DFT results

r²SCAN run on SbVO4 in Cmc21 finished: unit cell dimension a = 3.778 Å, lattice constant b = 14.09 Å, lattice constant c = 5.775 Å, crystal density = 5.116 g/cm³, nearest-neighbor distance averaged over all atoms = 1.840 Å, average distance d_avg from V to the 2 nearest atoms = 1.685 Å [measured: SbVO4 (P42/mnm): density 5980 kg/m³]
r2SCAN+rVV10 run on triclinic HMnCl3 in P-1 (remark: not the ground state) finished: unit cell dimension a = 3.643 Å, lattice constant b = 7.054 Å, lattice constant c = 8.644 Å
r²SCAN run on monoclinic MgLa2MoO6 in C2/m, Au_Mg defect, 1 in 4 finished: unit cell dimension a = 10.09 Å, lattice constant b = 5.546 Å, lattice constant c = 5.746 Å, mean dopant–neighbour distance over the 6 closest atoms = 2.353 Å, ΔV/V (per-atom volumes) = 3.801 %
r2SCAN+rVV10 run on monoclinic Ta4WTe10 in Cm finished: unit cell dimension a = 6.337 Å, lattice constant b = 3.659 Å, lattice constant c = 35.00 Å
r²SCAN run on monoclinic WAs2 in C2/m, Cl_As defect (8-fold site), 1 in 24 finished: unit cell dimension a = 9.073 Å, lattice constant b = 3.345 Å, lattice constant c = 7.746 Å, mean dopant–neighbour distance over the 8 closest atoms = 2.899 Å, ΔV/V (per-atom volumes) = 0.382 %
r²SCAN run on hexagonal Y3PtAl3Si2 in P-62m finished: unit cell dimension a = 6.888 Å, lattice constant c = 4.236 Å
r²SCAN run on MgTi2O4 spinel in Fd-3m finished: unit cell dimension a = 8.454 Å [measured: a = 8.474 Å (spinel, normal spinel)]
r²SCAN run on tetragonal BaCo2P4 in I4/mmm, Cu_Co defect, 1 in 8 finished: unit cell dimension a = 6.563 Å, lattice constant c = 5.632 Å, mean dopant–neighbour distance over the 4 closest atoms = 2.287 Å, ΔV/V (per-atom volumes) = 1.142 %